- CsBaB3O6 in P321, no. 150: r²SCAN 2p orbital population per O atom (occupied states) 5.0, oxygen 2p band centre (filled states only, valence band top at zero) -2.78 eV
- MnP-type nickel monosilicide in Pnma, no. 62: r²SCAN imaginary part of the interband dielectric function at 0.5 eV 16, imaginary part of the interband dielectric function at 0.75 eV 15, imaginary part of the interband dielectric function at 1 eV 11, imaginary part of the interband dielectric function at 1.25 eV 12, imaginary part of the interband dielectric function at 1.5 eV 15, imaginary part of the interband dielectric function at 2 eV 20
- Rb2NiPu3O12 in R-3m, no. 166: r²SCAN hole eff. mass (ab plane) 1.9 mₑ, c-axis hole effective mass 3.9 mₑ
- AuGeTe in Pca2_1, no. 29: r²SCAN position of the reflectivity dip 480 nm, reflectance at the dip minimum 53 %
- CeAc3N4 in Pmn2_1, no. 31: r²SCAN formation energy -1.37 eV/atom
- NbV4Mo3 in Pmmm, no. 47: r²SCAN 4d-projected local density of states at the Fermi level per eV per niobium atom 0.97, 3d-projected local density of states at the Fermi level per eV per vanadium atom 1.04, 4d-projected local density of states at the Fermi level per eV per molybdenum atom 0.61
- YAgGe in P-62m, no. 189: r²SCAN opaque-surface solar absorptance α_sol 51 %, luminous transmittance T_lum for a 10 nm thin film 24 %, spectral width of the indefinite-permittivity range 0.00 eV, average interband ε₂ between 800 and 2500 nm 18
- La12Ni6Ga in Im-3, no. 204: r²SCAN ħω_p 2.10 eV, Fermi velocity vF (rms) 2.21 ×10⁵ m/s, ρ0λ product 26.9 ×10⁻¹⁶ Ω m²
- Cs2Li2SnI6 in C2/m, no. 12: r2SCAN+rVV10 avg. Bader vol. (Cs) 43.6 Å^3, avg. Bader vol. (Li) 4.4 Å^3, avg. Bader vol. (Sn) 25.1 Å^3, avg. Bader vol. (I) 59.3 Å^3
- K2Ca3I8 in C2/m, no. 12: r2SCAN+rVV10 electric field gradient Vzz at K -0.93 ×10²¹ V/m², EFG asymmetry parameter η at the K site 0.18, absolute value of the nuclear quadrupole coupling constant of potassium 1.36 MHz, K NQR frequency ν_NQR (highest line) 0.683 MHz
- NbCl4F in P-1, no. 2: HSE theoretical smallest valence-to-conduction band separation at the same k-point 3.72 eV, bandgap calculated with spin–orbit coupling (SOC) 3.69 eV
- K3MnN3 in C2/m, no. 12: r2SCAN shifted to the HSE06 gap n(589 nm) at 30° from c 1.95, refractive index along the b axis at 589 nm 2.39, index of refraction at 45° to the a-axis for a wavelength of 589 nm 2.80
- KMgPaTe3 in P21/m: r2SCAN+rVV10 avg. Bader vol. (K) 22.6 Å^3, avg. Bader vol. (Mg) 6.9 Å^3, avg. Bader vol. (Pa) 25.3 Å^3, avg. Bader vol. (Te) 50.3 Å^3
- Rh5Be7 in Immm, no. 71: r²SCAN ħω_p 5.10 eV, Fermi velocity vF (rms) 6.69 ×10⁵ m/s, ρ0λ product 13.6 ×10⁻¹⁶ Ω m², lowest plasma frequency ωp 4.58 eV, ħω_p (max) 5.92 eV, product of bulk resistivity and mean free path (ρ0λ) along the optimal axis 11.4 ×10⁻¹⁶ Ω m²
- Pt2ZnAl in P4/mmm, no. 123: r²SCAN reflectivity (450 nm) 43 %, reflectivity (550 nm) 48 %, reflectivity (633 nm) 57 %, reflectivity (650 nm) 58 %
- Pr2InGe2 in P4/mbm: r²SCAN dNN(Ge–Ge) 2.51 angstrom, nearest-neighbour bond length d(In–Ge) 3.05 angstrom, nearest-neighbour bond length d(Pr–Ge) 3.09 angstrom
- Ti4V2N3S3 in C2/c, no. 15: r²SCAN net magnetic moment μ 0.00 μ_B/atom
- Sr3Pd3Zn in C2/m: r²SCAN electronic DOS at the Fermi energy 0.35 per eV per atom
- Sc6In2B in Fm-3m, no. 225: r²SCAN elastic stiffness constant C11 125 GPa, elastic stiffness constant C12 42.9 GPa, elastic stiffness constant C44 60.3 GPa
- NaO3 in Imm2: r²SCAN elastic stiffness constant C44 15.1 GPa, elastic stiffness constant C55 8.0 GPa, elastic stiffness constant C66 10.8 GPa
- MnFe2Ru in I4/mmm, no. 139: r²SCAN volume-normalised absorption cross-section of a small spherical particle in water over 400–700 nm 8.1 μm²/μm³, volume-normalised absorption cross-section of a small spherical particle in water over 700–1350 nm 4.3 μm²/μm³
- Au3Zn2 in Fdd2, no. 43: r²SCAN elastic stiffness constant C44 44.0 GPa, elastic stiffness constant C55 41.8 GPa, elastic stiffness constant C66 22.9 GPa
- Mg2Cu7Al12 in P-6, no. 174: r²SCAN elastic stiffness constant C11 195 GPa, elastic stiffness constant C12 52.4 GPa, elastic stiffness constant C13 88.3 GPa, elastic stiffness constant C33 75.4 GPa, elastic stiffness constant C44 53.0 GPa
- copper selenate in P-1, no. 2: r²SCAN bulk modulus B 32 GPa